(0001) surface of β-Si3N4 with 6.0 F/nm² and 6.0 NH/nm², Cl atom (bonded to Zr; one of 4 alike) of intact adsorbed ZrCl4, surface concentration Γ = 0.67 nm⁻² by HSE06 ΔSCF on r2SCAN+rVV10 geometries (remark: its lab check passed, but had no case like this) => BE(Cl 2p3/2) relative to E_vac of the surface prior to adsorption (single-line experimental calibration) 204.63 eV
fluorine-passivated Si(111) surface with one F per outermost Si atom, Cl atom (in BCl2; bonded to B; one of 2 alike) of reacted BCl3 (split into BCl2F (with F from the slab, with no bond to the surface) and Cl (on Si)), surface concentration Γ = 0.87 nm⁻² by PBEsol ΔSCF on r2SCAN+rVV10 geometries (remark: its lab check passed, but had no case like this; an idealized termination; other products may be lower) => BE(Cl 2p3/2) relative to E_vac of the surface prior to adsorption (single-line experimental calibration) 206.05 eV
fluorinated monoclinic HfO2(-111), with 18.3 F per nm², Cl atom (bonded to Al, and to Hf of the surface) of intact adsorbed AlCl3, coverage 0.76 per nm² by HSE06 ΔSCF on r2SCAN+rVV10 geometries (remark: its lab check passed, but had no case like this; the surface is metastable, as it has a lower form; a bond of the surface opens) => BE(Cl 2p3/2) relative to E_vac of the surface prior to adsorption (single-line experimental calibration) 206.72 eV
bare (100)-oriented copper surface, Cl atom (bonded to 4 Cu of the surface) of the adsorbed product of the step SiH2Cl2 → SiH2Cl* + Cl*, surface concentration Γ = 0.99 nm⁻² by RPBE ΔSCF on r2SCAN+rVV10 geometries (remark: its lab check passed, but had no case like this; the product may have lower forms) => Cl 2p3/2 core-level binding energy relative to EF (calibrated against one experimental peak) 198.75 eV
bare Al(111), Cl atom (in BCl2; bonded to B, and to Al of the surface) of the adsorbed product of the step BCl3 → BCl2* + Cl*, coverage 0.91 per nm² by PBEsol ΔSCF on r2SCAN+rVV10 geometries (remark: its lab check passed, but had no case like this; the product may have lower forms) => Cl 2p3/2 core-level binding energy relative to EF (calibrated against one experimental peak) 199.51 eV
bare 4H-SiC(11-20), Cl atom (bonded to Hf, and to Si of the surface; one of 2 alike) of intact adsorbed HfCl4, coverage 0.93 per nm² by r2SCAN ΔSCF on r2SCAN+rVV10 geometries (remark: its lab check passed, but had no case like this) => BE(Cl 2p3/2) relative to E_vac of the surface prior to adsorption (single-line experimental calibration) 205.29 eV
Ru(0001) slab with H adatoms in threefold fcc sites at full monolayer coverage, Cl atom (bonded to Si; one of 2 alike) of intact adsorbed SiCl2, surface concentration Γ = 0.99 nm⁻² by PBEsol ΔSCF on r2SCAN+rVV10 geometries (remark: its lab check passed, but had no case like this; a bond of the surface opens) => Cl 2p3/2 core-level binding energy relative to EF (calibrated against one experimental peak) 198.87 eV
F-covered anatase TiO2(101) surface with 5.2 nm⁻² terminal and 5.2 nm⁻² bridging F, Cl atom (bonded to Hf; one of 4 alike) of intact adsorbed HfCl4, surface concentration Γ = 0.86 nm⁻² by r2SCAN ΔSCF on r2SCAN+rVV10 geometries (remark: its lab check passed, but had no case like this) => BE(Cl 2p3/2) relative to E_vac of the surface prior to adsorption (single-line experimental calibration) 204.45 eV
bare (111)-oriented gold surface, Cl atom (in Cl4Mo; bonded to Mo; Cl-Mo 2.25 Å) of the adsorbed product of the step MoCl5 → MoCl4* + Cl*, surface concentration Γ = 0.86 nm⁻² by PBEsol ΔSCF on r2SCAN+rVV10 geometries (remark: its lab check passed, but had no case like this; the real surface's full reconstruction is left out; the product may have lower forms) => Cl 2p3/2 core-level binding energy relative to EF (calibrated against one experimental peak) 197.84 eV
AlN(0001), with OH on three in four of the top Al atoms and H2O on the rest, Cl atom (bonded to Si; accepting an H bond from O; one of 2 alike) of intact adsorbed SiCl4, coverage 1.00 per nm² by r2SCAN ΔSCF on r2SCAN+rVV10 geometries (remark: its lab check passed, but had no case like this; the slab has an unscreened polarization field; the surface is metastable, as it has a lower form; partly dissociated, with a bond stretched by over 18%; the slab's own field lowers the top's lines by roughly 0.55 eV against the substrate's; a bond of the surface opens) => BE(Cl 2p3/2) relative to E_vac of the surface prior to adsorption (single-line experimental calibration) 204.20 eV
α-cristobalite SiO2(101) with 4.9 single silanols per nm², Cl atom (in Cl2H2O2W; bonded to W) of the adsorbed product of the step O-WCl3(OH)* + H2O → O-WCl2(OH)2* + HCl (earlier: WCl5 binds at O-H and loses Cl as HCl, then H2O replaces the grafted group's Cl with OH, releasing HCl), coverage 0.61 per nm² by HSE06 ΔSCF on r2SCAN+rVV10 geometries (remark: its lab check passed, but had no case like this; the product may have lower forms) => BE(Cl 2p3/2) relative to E_vac of the surface prior to adsorption (single-line experimental calibration) 204.89 eV
clean α-Al2O3(0001), Cl atom (bonded to Al of the surface) of reacted SiMe2Cl2 (split into C2H6ClSi (on O) and Cl (on Al)), surface concentration Γ = 0.73 nm⁻² by PBEsol ΔSCF on r2SCAN+rVV10 geometries (remark: its lab check passed, but had no case like this; other products may be lower) => BE(Cl 2p3/2) relative to E_vac of the surface prior to adsorption (single-line experimental calibration) 203.12 eV